First-principles data

- Pb<sub>2</sub>IClF<sub>2</sub> (P4mm): hybrid DFT (HSE06) calculated band gap 3.4 eV